DFT results

With r²SCAN, we obtain for a (001)-oriented Zr3InC surface (Cmcm, #63) a surface energy of 1.81 J/m2.
With r²SCAN, we obtain for the (100) surface of CaAg16Mg7Ge8O32 (I-4) (remark: perhaps lowered by a distortion) a surface energy of 1.62 J/m2.
With r²SCAN, we obtain for a (02-21)-oriented rhombohedral elemental antimony surface (remark: perhaps lowered by a distortion) a surface energy of 0.27 J/m2.
With r²SCAN+D4, we obtain for the (2-1-16) surface of Ga2ZrI6 (R-3) a surface energy of 0.16 J/m2.
Calculations on a (101)-oriented Sc3CuSi2 surface (Pnma, #62) with r²SCAN yield a surface energy of 1.42 J/m2.
With PBEsol, we obtain for a (118)-oriented SrZnBi2 surface (I4/mmm, #139) a surface energy of 0.56 J/m2.
Calculations on the (150) face of scandium digermanide (ScGe2) (Cmcm, #63) with r²SCAN yield a surface energy of 1.11 J/m2.
Calculations on a (101)-oriented Ta5Ge3 surface (I4/mcm, #140) with r²SCAN+rVV10 yield a surface energy of 2.66 J/m2.
Calculations on the (101) face of barium triselenide (BaSe3) (P-42_1m, #113) with r²SCAN yield a surface energy of 0.35 J/m2.
With r²SCAN+rVV10, we obtain for the (20-21) surface of NiAs-type CoSb (P63/mmc) a surface energy of 1.39 J/m2.
Calculations on a (331)-oriented As5Se8 surface (F-43m, #216) with r²SCAN+rVV10 yield a surface energy of 0.23 J/m2.
With r²SCAN, we obtain for a (201)-oriented La4Nd4O7S4 surface (Cm, #8) a surface energy of 0.66 J/m2.
With r²SCAN+rVV10, we obtain for a (10-17)-oriented RbCeTe2 surface (R-3m, #166) a surface energy of 0.43 J/m2.
Calculations on a (211)-oriented CaLa2Se4 surface (I-42d, #122) with r²SCAN+rVV10 yield a surface energy of 0.80 J/m2.
With r²SCAN, we obtain for a (102)-oriented V4W3 surface (I4/mmm, #139) a surface energy of 3.35 J/m2.
With r²SCAN, we obtain for a (210)-oriented HfNb2Mo surface (F-43m, #216) a surface energy of 2.31 J/m2.